The N–B complex ($\mathrm{N_{C}}$–$\mathrm{B_{C}}$) in β-SiC (3C polytype, charge +1, spin 1/2, about Cs symmetry, nucleus: Si with 4 C at 1.88 to 1.90 Å, 4.76 Å from the atom with the most spin, mean of 2 alike) was studied in HSE (remark: the isotropic part lacks core polarization), where its isotropic HFCC of ²⁹Si equals -1.64 MHz and its b(²⁹Si) (A∥ = a + 2b) equals -2.88 MHz. The vacancy–Hf complex ($\mathrm{v_{N}}$–$\mathrm{Hf_{Si}}$) in β-Si$_3$N$_4$ (charge -2, spin 1/2, on the N site with 3 Si at a mean 1.74 Å, about Cs symmetry, nucleus: Si with 4 N at 1.68 to 1.76 Å, 3.06 Å from the atom with the most spin) was studied in DD-PBE0 on HSE06 geometries (remark: the isotropic part lacks core polarization), where its isotropic HFCC of ²⁹Si equals -6.96 MHz and its b(²⁹Si) (A∥ = a + 2b) equals -2.74 MHz.